Crystal	Symmetry	System	observed	Method	Remark	Result
ordered KBaAs₀.₇₅P₀.₂₅	P4̄3m	-	-	DFT-HSE06	-	calculated E_gap 1.60 eV
Ag₈Al	I4/mmm	-3% equibiaxial strain in (110)	-	EAM (force field)	without LO-TO splitting	highest phonon wavenumber at q = 0 (without LO–TO splitting) 240 1/cm
ordered Sr₂AsBr₀.₅I₀.₅	R3̄m	-	-	DFT-PBEsol	-	frequency of the lowest Γ-point optical mode (negative values denote imaginary frequencies) 35.36 1/cm; ⟨ε∞⟩ 6.147; directionally averaged long-wavelength refractive index 2.479
AgHgPSe₄	Pc	-	-	DFT-HSE06	-	calculated E_gap 1.81 eV
Co₅As	Cmmm	-	-	DFT-r2SCAN	doubtful: it relaxed to a cell whose proportions differ from the given one's by over 8%	net spin moment 1.48 μ_B/atom
GaAl3N4	Cm	-1% biaxial strain in the (001) plane	-	DFT-r2SCAN	-	total energy per atom referenced to zero strain 2.944 meV/atom; mean in-plane stress (negative in compression) -4.263 GPa
Al₂TaAsO₈	Cmmm	-	-	DFT-PBEsol	-	ΔEf -2.45 eV atom⁻¹
InAl3As4	P3m1	-	-	DFT-r2SCAN	-	cell volume per atom 24.2 Å^3/atom
Si7C	P-4m2	-	-	mBEEF	-	cell volume per atom 17.2 Å^3/atom
zinc cyanamide	I4̄2d	[110] axis strained uniaxially by -1%	-	DFT-r2SCAN	-	frequency of the lowest Γ-point optical mode (negative values denote imaginary frequencies) 56.98 1/cm; ⟨ε∞⟩ 3.480; directionally averaged long-wavelength refractive index 1.865
MoPt₂	Immm	-1.6% equibiaxial strain in (100)	-	r2SCAN+SOC	-	DOS within ~0.2 eV of EF 0.597 states/eV per atom; Fermi velocity averaged over the Fermi surface 5.108 10⁵ m/s; total energy per atom referenced to zero strain 13.80 meV/atom; mean in-plane stress (negative in compression) -9.289 GPa
TlCdRhBr₆	P312	using the TlCdRhCl₆ cell parameters	-	DFT-r2SCAN	without LO-TO splitting	highest phonon wavenumber at q = 0 (without LO–TO splitting) 255 1/cm
KIrS₂	P3̄m1	-	-	optB88-vdW	-	CBM effective mass 0.45 mₑ
Pb₂Fe₂OS₂F₂	I4/mmm	-	-	PET-OMat-S (machine-learned potential)	-	GH 29.78 GPa; E_VRH 78.52 GPa; elastic tensor component C11 143.3 GPa; elastic tensor component C12 67.49 GPa; elastic tensor component C13 41.91 GPa; elastic tensor component C33 88.34 GPa
hexagonal gallium phosphide	-	-	GaP (F-43m): shear modulus 56.5 GPa, Young's modulus 140 GPa; GaP (zincblende, F-43m): Poisson's ratio 0.307, Knoop hardness 964 kgf/mm², or 9.45 GPa	DFT-PBEsol	-	GH 52.58 GPa; E_VRH 130.7 GPa; ΔE relative to the ZB phase 8.72 meV/atom; VRH Poisson's ratio 0.242; Vickers hardness predicted by an empirical model 7.940 GPa
ordered Zn₀.₅Cd₀.₅HOCl	P3m1	-	-	BEEF-vdW	-	CBM effective mass 0.36 mₑ